First-principles data

Within r²SCAN+rVV10, SrSe3 (space group Aea2) is found to have a strontium electric field gradient (Vzz) of -3.90 ×10²¹ V/m², an EFG asymmetry (Sr) of 0.58, a magnitude of CQ(Sr) of 28.8 MHz and a highest NQR transition frequency for Sr of 4.66 MHz.
Within r²SCAN+rVV10, C8H24Cl6N2Re (space group No. 225) is found to have a nitrogen electric field gradient (Vzz) of 0.00 ×10²¹ V/m², a hydrogen electric field gradient (Vzz) of 2.64 ×10²¹ V/m², an EFG asymmetry (H) of 0.09, a magnitude of CQ(H) of 0.183 MHz, a highest NQR transition frequency for H of 0.141 MHz and a rhenium electric field gradient (Vzz) of 0.00 ×10²¹ V/m².
Within r2SCAN meta-GGA, La7Ru2Ag2 (space group Imm2) is found to have a ruthenium electric field gradient (Vzz) of -6.66 ×10²¹ V/m², an EFG asymmetry (Ru) of 0.84, a magnitude of CQ(Ru) of 74.1 MHz and a highest NQR transition frequency for Ru of 20.1 MHz.
Na3Tl3GeI8 (space group No. 166) was studied in r²SCAN+rVV10, where its sodium electric field gradient (Vzz) equals 0.135 ×10²¹ V/m², its EFG asymmetry (Na) equals 0.60, its magnitude of CQ(Na) equals 0.340 MHz, its highest NQR transition frequency for Na equals 0.180 MHz, its thallium electric field gradient (Vzz) equals -5.02 ×10²¹ V/m² and its EFG asymmetry (Tl) equals 0.58.
Within r2SCAN meta-GGA, Na2Ag2HfSe4 (space group C2/m) is found to have a hafnium electric field gradient (Vzz) of -9.40 ×10²¹ V/m², an EFG asymmetry (Hf) of 0.93, a magnitude of CQ(Hf) of 766 MHz and a highest NQR transition frequency for Hf of 149 MHz.
Within r2SCAN meta-GGA, CsIrWO6 (space group Imma) is found to have a cesium electric field gradient (Vzz) of -0.56 ×10²¹ V/m², an EFG asymmetry (Cs) of 0.74, a magnitude of CQ(Cs) of 0.046 MHz, a highest NQR transition frequency for Cs of 0.009 MHz, a tungsten electric field gradient (Vzz) of 14.4 ×10²¹ V/m² and an EFG asymmetry (W) of 0.98.
Mo2CuAl5 (space group No. 123) was studied in r2SCAN meta-GGA, where its copper electric field gradient (Vzz) equals 3.99 ×10²¹ V/m², its EFG asymmetry (Cu) equals 0.00, its magnitude of CQ(Cu) equals 21.2 MHz and its highest NQR transition frequency for Cu equals 10.6 MHz.
Na2Ag2NiCl6 (space group C2/m) was studied in r²SCAN+U+rVV10, where its sodium electric field gradient (Vzz) equals 0.41 ×10²¹ V/m², its EFG asymmetry (Na) equals 0.35, its magnitude of CQ(Na) equals 1.03 MHz, its highest NQR transition frequency for Na equals 0.526 MHz, its silver electric field gradient (Vzz) equals -3.68 ×10²¹ V/m² and its EFG asymmetry (Ag) equals 0.33.
Ti5Co (space group Cmcm) was studied in r2SCAN meta-GGA, where its cobalt electric field gradient (Vzz) equals -3.18 ×10²¹ V/m², its EFG asymmetry (Co) equals 0.36, its magnitude of CQ(Co) equals 32.3 MHz and its highest NQR transition frequency for Co equals 6.83 MHz.
Within r²SCAN+rVV10, NaCuThTe3 (space group No. 63) is found to have a sodium electric field gradient (Vzz) of -0.27 ×10²¹ V/m², an EFG asymmetry (Na) of 0.16, a magnitude of CQ(Na) of 0.674 MHz, a highest NQR transition frequency for Na of 0.338 MHz, a copper electric field gradient (Vzz) of -0.21 ×10²¹ V/m² and an EFG asymmetry (Cu) of 0.47.
Ti2CrCoRh2Al2 (space group P-4m2) was studied in r2SCAN meta-GGA, where its titanium electric field gradient (Vzz) equals -0.89 ×10²¹ V/m², its EFG asymmetry (Ti) equals 0.89, its magnitude of CQ(Ti) equals 5.29 MHz, its highest NQR transition frequency for Ti equals 1.04 MHz, its chromium electric field gradient (Vzz) equals 0.82 ×10²¹ V/m² and its EFG asymmetry (Cr) equals 0.00.
Within r²SCAN+rVV10, GaSiAsSe (space group No. 156) is found to have a gallium electric field gradient (Vzz) of -8.82 ×10²¹ V/m², an EFG asymmetry (Ga) of 0.00, a magnitude of CQ(Ga) of 36.5 MHz, a highest NQR transition frequency for Ga of 18.2 MHz, a silicon electric field gradient (Vzz) of -2.14 ×10²¹ V/m² and an EFG asymmetry (Si) of 0.00.
FeCoPdPt (space group I-4m2) was studied in r2SCAN meta-GGA, where its iron electric field gradient (Vzz) equals -1.55 ×10²¹ V/m², its EFG asymmetry (Fe) equals 0.00, its cobalt electric field gradient (Vzz) equals -4.35 ×10²¹ V/m², its EFG asymmetry (Co) equals 0.00, its magnitude of CQ(Co) equals 44.2 MHz and its highest NQR transition frequency for Co equals 9.47 MHz.
FeNbTe2 (space group No. 53) was studied in r²SCAN+rVV10, where its iron electric field gradient (Vzz) equals 6.71 ×10²¹ V/m², its EFG asymmetry (Fe) equals 0.36, its niobium electric field gradient (Vzz) equals 7.58 ×10²¹ V/m², its EFG asymmetry (Nb) equals 0.21, its magnitude of CQ(Nb) equals 58.7 MHz and its highest NQR transition frequency for Nb equals 9.74 MHz.
Ca2Pd7GaP3 (space group I-4m2) was studied in r2SCAN meta-GGA, where its calcium electric field gradient (Vzz) equals 0.80 ×10²¹ V/m², its EFG asymmetry (Ca) equals 0.44, its magnitude of CQ(Ca) equals 0.790 MHz, its highest NQR transition frequency for Ca equals 0.166 MHz and its gallium electric field gradient (Vzz) equals 0.01 ×10²¹ V/m².
Within r2SCAN meta-GGA, K2SbB3O8 (space group P21/c) is found to have an antimony electric field gradient (Vzz) of -13.6 ×10²¹ V/m², an EFG asymmetry (Sb) of 0.21, a magnitude of CQ(Sb) of 179 MHz and a highest NQR transition frequency for Sb of 53.2 MHz.
CaPd(BO3)2 (space group No. 148) was studied in r2SCAN meta-GGA, where its calcium electric field gradient (Vzz) equals -2.95 ×10²¹ V/m², its EFG asymmetry (Ca) equals 0.00, its magnitude of CQ(Ca) equals 2.91 MHz, its highest NQR transition frequency for Ca equals 0.624 MHz, its boron electric field gradient (Vzz) equals 2.72 ×10²¹ V/m² and its EFG asymmetry (B) equals 0.00.
VRh5Pt6 (space group No. 71) was studied in r2SCAN meta-GGA, where its vanadium electric field gradient (Vzz) equals -0.35 ×10²¹ V/m², its EFG asymmetry (V) equals 0.40, its magnitude of CQ(V) equals 0.443 MHz and its highest NQR transition frequency for V equals 0.093 MHz.
Within r²SCAN+rVV10, Ba3PN (space group P63/mmc) is found to have a barium electric field gradient (Vzz) of -7.07 ×10²¹ V/m², an EFG asymmetry (Ba) of 0.40, a magnitude of CQ(Ba) of 40.3 MHz, a highest NQR transition frequency for Ba of 20.7 MHz, a phosphorus electric field gradient (Vzz) of 1.29 ×10²¹ V/m² and an EFG asymmetry (P) of 0.00.
Within r2SCAN meta-GGA, V3NiRu2 (space group No. 65) is found to have a nickel electric field gradient (Vzz) of 3.65 ×10²¹ V/m², an EFG asymmetry (Ni) of 0.10, a magnitude of CQ(Ni) of 14.3 MHz and a highest NQR transition frequency for Ni of 7.16 MHz.
Rb2TlLaCl6 (space group No. 14) was studied in r²SCAN+rVV10, where its lanthanum electric field gradient (Vzz) equals -1.74 ×10²¹ V/m², its EFG asymmetry (La) equals 0.75, its magnitude of CQ(La) equals 8.67 MHz and its highest NQR transition frequency for La equals 1.75 MHz.
Hf2Pd9Ga (space group No. 123) was studied in r2SCAN meta-GGA, where its gallium electric field gradient (Vzz) equals 0.26 ×10²¹ V/m², its EFG asymmetry (Ga) equals 0.00, its magnitude of CQ(Ga) equals 1.09 MHz and its highest NQR transition frequency for Ga equals 0.547 MHz.
Within r2SCAN meta-GGA, Sr2RhIrIn4 (space group No. 38) is found to have a rhodium electric field gradient (Vzz) of 6.03 ×10²¹ V/m² and an EFG asymmetry (Rh) of 0.28.
LaScZn2In2 (space group No. 156) was studied in r2SCAN meta-GGA, where its lanthanum electric field gradient (Vzz) equals -3.44 ×10²¹ V/m², its EFG asymmetry (La) equals 0.00, its magnitude of CQ(La) equals 17.1 MHz, its highest NQR transition frequency for La equals 3.67 MHz, its scandium electric field gradient (Vzz) equals -1.76 ×10²¹ V/m² and its EFG asymmetry (Sc) equals 0.00.
CrRh2Zn (space group P4/mmm) was studied in r2SCAN meta-GGA, where its zinc electric field gradient (Vzz) equals -0.42 ×10²¹ V/m², its EFG asymmetry (Zn) equals 0.62, its magnitude of CQ(Zn) equals 1.25 MHz and its highest NQR transition frequency for Zn equals 0.351 MHz.
Within r2SCAN meta-GGA, Ba2SrRhO6 (space group No. 225) is found to have a barium electric field gradient (Vzz) of 0.39 ×10²¹ V/m², an EFG asymmetry (Ba) of 0.00, a magnitude of CQ(Ba) of 2.23 MHz, a highest NQR transition frequency for Ba of 1.11 MHz, a strontium electric field gradient (Vzz) of 0.01 ×10²¹ V/m² and an EFG asymmetry (Sr) of 0.00.
Within r²SCAN+rVV10, Rb4InAsCl12 (space group No. 123) is found to have a rubidium electric field gradient (Vzz) of -0.99 ×10²¹ V/m², an EFG asymmetry (Rb) of 0.37, a magnitude of CQ(Rb) of 3.20 MHz, a highest NQR transition frequency for Rb of 1.64 MHz, an indium electric field gradient (Vzz) of 2.65 ×10²¹ V/m² and an EFG asymmetry (In) of 0.00.
Within r²SCAN+rVV10, Na2O2·8H2O (space group No. 15) is found to have a sodium electric field gradient (Vzz) of 0.54 ×10²¹ V/m², an EFG asymmetry (Na) of 0.49, a magnitude of CQ(Na) of 1.35 MHz and a highest NQR transition frequency for Na of 0.701 MHz.
Within r2SCAN meta-GGA, CaPdUO6 (space group P-31c) is found to have an oxygen electric field gradient (Vzz) of 11.4 ×10²¹ V/m², an EFG asymmetry (O) of 0.30, a magnitude of CQ(O) of 7.06 MHz and a highest NQR transition frequency for O of 2.08 MHz.
Within r2SCAN meta-GGA, Sr2ScPt4Si3 (space group P-4m2) is found to have a strontium electric field gradient (Vzz) of 3.93 ×10²¹ V/m², an EFG asymmetry (Sr) of 0.12, a magnitude of CQ(Sr) of 29.0 MHz, a highest NQR transition frequency for Sr of 4.83 MHz, a scandium electric field gradient (Vzz) of 3.08 ×10²¹ V/m² and an EFG asymmetry (Sc) of 0.00.
Y2TiRh4As3 (space group No. 115) was studied in r2SCAN meta-GGA, where its yttrium electric field gradient (Vzz) equals -2.28 ×10²¹ V/m², its EFG asymmetry (Y) equals 0.07, its titanium electric field gradient (Vzz) equals 0.37 ×10²¹ V/m², its EFG asymmetry (Ti) equals 0.00, its magnitude of CQ(Ti) equals 2.22 MHz and its highest NQR transition frequency for Ti equals 0.475 MHz.
Pd8Ga2Ge (space group No. 71) was studied in r2SCAN meta-GGA, where its gallium electric field gradient (Vzz) equals -1.13 ×10²¹ V/m², its EFG asymmetry (Ga) equals 0.14, its magnitude of CQ(Ga) equals 4.67 MHz, its highest NQR transition frequency for Ga equals 2.34 MHz, its germanium electric field gradient (Vzz) equals 2.71 ×10²¹ V/m² and its EFG asymmetry (Ge) equals 0.21.